Computed values

We ran DFT (PBE) on the Ge3SSeTe(010) surface [Cm, No. 8] (slab thickness = 6.0 Å) and found that its E$_{vac}$ − E$_{VBM}$ is 5.02 eV.